First-principles data

| formula | theory | result |
|---|---|---|
| In for Ge in plane 4 (site 3, with 1 Ge and 3 Si as neighbours) at a contact of amorphous Ti0.50(Si,Ge)0.50 on Si0.5Ge0.5, sample 4 | DFT-r2SCAN | change in volume relative to the undoped structure 3.94 Å³; residual energy after dopant removal 0.00054 eV; absolute value of the volume change that persists after the dopant is removed 0.46 Å³ |
| atomic oxygen on the Co monolayer supported on Cu/Ni(111) at a strain of -2% | r²SCAN (VASP, free layers: 2, k points: 12, layers: 4) | adsorption energy E_ads of O at 1/4 monolayer -2.75 eV; change in work function at a coverage of 1/4 monolayer 0.01 eV |
| O/Re(0001) system at an applied strain of -2% | r²SCAN (VASP, free layers: 2, layers: 4) | adsorption energy E_ads of O at 1/4 monolayer -3.55 eV; differential O adsorption energy from 1/4 to 1/2 ML -3.44 eV |
| Al-doped a-Zr0.50Si0.50/Si contact (sample 1, dopant on Si site 3 in plane 2, with 4 Si neighbors) | r²SCAN (our DFT code, on VASP's structure) | segregation energy ΔE_seg vs. bulk -0.58 eV; ΔSBH for electrons 0.271 eV |
| O/Os/Os/Ru(0001) | the mean of r²SCAN and BEEF-vdW | adsorption energy E_ads of O at 1/4 monolayer -2.42 eV; frequency of the oxygen vibration normal to the surface at 1/4 ML coverage 516 1/cm; ΔE for exchanging the top two layers in the presence of oxygen 0.00 eV/atom |
| substitutional S on Si site 3 (3 Ti and 3 Si neighbors) in layer 2 of the a-Ti0.50Si0.50/Si interface (sample 11) | DFT-r2SCAN | change in volume relative to the undoped structure 3.36 Å³; residual energy after dopant removal 0.00075 eV; absolute value of the volume change that persists after the dopant is removed 0.061 Å³ |
| substitutional Al on Si site 2 (3 Ti and 4 Si neighbors) in layer 1 of the a-Ti0.62Si0.38/Si interface (sample 2) | DFT-r2SCAN | change in volume relative to the undoped structure 2.98 Å³; residual energy after dopant removal 0.00070 eV; absolute value of the volume change that persists after the dopant is removed 0.19 Å³ |
| Σ11(113) GB in Rh with substitutional B at the compressed site | r²SCAN (our DFT code, on a learned potential's structure, mesh ang: 24) | mean segregation energy ΔE_seg per point defect -0.33 eV; grain boundary energy (GBE) 0.0600 J/m^2 |
| As impurity occupying Si site 3 in the amorphous Y0.33Si0.67 contact film on Si (sample 4, neighbouring atoms: 3 Y and 3 Si) | r²SCAN (our DFT code, on VASP's structure) | segregation energy ΔE_seg vs. bulk -1.26 eV; ΔSBH for electrons 0.097 eV |
| Si(0)-Si(III)-O hop of C at the interface between (110)-oriented silicon and SiO2 (structural model G, entry 17, 2.33 Å Si-Si bond, 136° Si-O-Si angle) | HSE06 (VASP, on relaxed structures, arrangements: 3, mesh: 4) | formation energy with respect to the atom in crystalline silicon 0.64 eV |
| Si hop along Si⁰–Si³⁺–O (entry 17, d(Si–Si) = 2.34 Å, ∠Si–O–Si = 129°) in model H of the SiO2/Si(110) interface at a strain of -3.0% | HSE06 (VASP, on relaxed structures, cutoff ev: 600, fock grid: Normal, force limit: 0.015) | E_final − E_initial for the jump -0.330 eV |
| a Σ3 twist (110) grain boundary in Cu, second form, with S in hole 3 and its tight atom taken out | r²SCAN (VASP, on a learned potential's structure, cutoff ev: 450, mesh ang: 32) | mean segregation energy ΔE_seg per point defect -0.9 eV |
| Σ5(310) boundary in molybdenum decorated with N in interstice 1, O in interstice 2 and C in place of the tight-site host atom | DFT-r2SCAN | mean segregation energy ΔE_seg per point defect -1.88 eV; volume expansion per unit boundary area 1.46 Å |
| Si0.5Ge0.5 contacted by an amorphous Ti0.33(Si,Ge)0.67 film incorporating boron on silicon site 7 (adjacent to 4 Ti, 2 Ge and 2 Si, sample 4) | r²SCAN (VASP, relaxed) | segregation energy ΔE_seg vs. bulk -0.43 eV; ΔSBH for electrons 0.01 eV; change in volume relative to the undoped structure -5.33 Å³ |
| tungsten Σ5(310) boundary with an interstitial oxygen impurity at site #1 | r²SCAN (VASP, on a learned potential's structure, cutoff ev: 450, mesh ang: 32, semicore: True) | mean segregation energy ΔE_seg per point defect -3.42 eV |
| O on Nb(110) exposed to 1.23 L O2 at 350 K | BEEF-vdW (VASP) | adsorption energy of the last O atoms added -4.54 eV; E_ads,avg(O) -4.58 eV |